## monoclinic HfO2, N_O-La_Hf, charge -1, spin 1/2, on the O site with 4 Hf at a mean 2.20 Å, about C1 symmetry, nucleus: O with 4 Hf at 2.11 to 2.32 Å, 2.58 Å from the atom with the most spin
r²SCAN on HSE06 geometries results
remark: this charge is never the stable one
¹⁷O quadrupolar coupling constant CQ: -0.85 MHz
spin density integrated over the atom's Voronoi cell: 0.035 electrons

## ordered Hf0.5Zr0.5O2 (Pc), C_O-C_O, polar orthorhombic phase, Hf and Zr in alternate (001) planes, charge -1, spin 1/2, on the O site with 2 Hf and 2 Zr at a mean 2.19 Å and the O site with 2 Hf and 2 Zr at a mean 2.19 Å, about C1 symmetry, nucleus: O with 2 Hf at 2.06 to 2.13 Å and 1 Zr at 2.16 Å, 4.56 Å from the atom with the most spin
r²SCAN on HSE06 geometries results
remark: this charge is never the stable one
¹⁷O quadrupolar coupling constant CQ: 1.67 MHz
spin density integrated over the atom's Voronoi cell: 0.008 electrons

## MgO (Fm-3m), Ti_Mg-Sc_Mg, charge 0, spin 3/2, about C2v symmetry, nucleus: O with 5 Mg at 2.07 to 2.11 Å and 1 Ti at 2.23 Å, 2.23 Å from the atom with the most spin, mean of 2 alike
r²SCAN on HSE06 geometries results
¹⁷O quadrupolar coupling constant CQ: -0.21 MHz
spin density integrated over the atom's Voronoi cell: 0.037 electrons

## zircon-type HfSiO4, V_O-Ti_Hf, charge -1, spin 1/2, about Cs symmetry, nucleus: O with 1 Si at 1.61 Å, 1 Ti at 2.13 Å and 1 Hf at 2.20 Å, 2.13 Å from the atom with the most spin, mean of 2 alike
PBEsol on HSE06 geometries results
remark: the sign means little, as η is near 1
¹⁷O quadrupolar coupling constant CQ: 2.78 MHz

## θ-Al2O3 (C2/m), Mg on Al's site next to Mg on Al's site, charge 0, spin 1, on the Al site with 6 O at a mean 1.93 Å and the Al site with 6 O at a mean 1.93 Å, about Ci symmetry, nucleus: O with 3 Al at 1.76 to 1.89 Å, 2.95 Å from the atom with the most spin, mean of 2 alike
r²SCAN on HSE06 geometries results
¹⁷O quadrupolar coupling constant CQ: 2.20 MHz
spin density integrated over the atom's Voronoi cell: 0.042 electrons

## anatase TiO2, H_i-Y_Ti, charge +1, spin 1/2, about Cs symmetry, nucleus: O with 3 Ti at 1.92 to 1.99 Å, 2.69 Å from the atom with the most spin, mean of 2 alike
PBEsol on HSE06 geometries results
remark: a lower, rearranged state exists; the sign means little, as η is near 1
¹⁷O quadrupolar coupling constant CQ: 1.12 MHz

## zircon-type ZrSiO4, V_Zr-F_O, charge 0, spin 1/2, about C1 symmetry, nucleus: O with 1 Si at 1.63 Å and 2 Zr at 2.13 to 2.29 Å, 2.84 Å from the atom with the most spin
r²SCAN on HSE06 geometries results
remark: this charge is never the stable one; the sign means little, as η is near 1
¹⁷O quadrupolar coupling constant CQ: 2.68 MHz

## α-quartz SiO2, Sn_Si-Ge_Si, charge -1, spin 1/2, about C1 symmetry, nucleus: O with 1 Si at 1.58 Å and 1 Sn at 1.98 Å, 1.98 Å from the atom with the most spin
r²SCAN on HSE06 geometries results
remark: a lower, rearranged state exists
¹⁷O quadrupolar coupling constant CQ: -4.83 MHz
spin density integrated over the atom's Voronoi cell: 0.021 electrons

## β-Ga2O3, Sb_Ga center, charge +1, spin 1/2, on the Ga site with 6 O at a mean 2.00 Å, about Cs symmetry, nucleus: O with 3 Ga at 1.89 to 2.15 Å and 1 Sb at 2.09 Å, 2.09 Å from the atom with the most spin
r²SCAN on HSE06 geometries results
remark: this charge is never the stable one; the sign means little, as η is near 1
¹⁷O quadrupolar coupling constant CQ: 2.18 MHz

## m-ZrO2, Ga_Zr-Cl_O, charge -1, spin 1/2, on the O site with 3 Zr at a mean 2.09 Å, about C1 symmetry, nucleus: O with 4 Zr at 2.12 to 2.30 Å, 2.12 Å from the atom with the most spin
PBEsol on HSE06 geometries results
remark: this charge is never the stable one; the sign means little, as η is near 1
¹⁷O quadrupolar coupling constant CQ: 0.30 MHz

## rutile GeO2 (P42/mnm), N_O-N_O, charge 0, spin 1, about C2h symmetry, nucleus: O with 3 Ge at 1.88 to 1.92 Å, 2.69 Å from the atom with the most spin, mean of 4 alike
r²SCAN on HSE06 geometries results
¹⁷O quadrupolar coupling constant CQ: 7.63 MHz
spin density integrated over the atom's Voronoi cell: 0.020 electrons

## hexagonal La2O3 (P-3m1), Sb on La's site, charge -1, spin 1/2, about Cs symmetry, nucleus: O with 5 La at 2.43 to 2.82 Å, 2.8 Å from the atom with the most spin
r²SCAN on HSE06 geometries results
remark: this charge is never the stable one; the sign means little, as η is near 1
¹⁷O quadrupolar coupling constant CQ: 0.33 MHz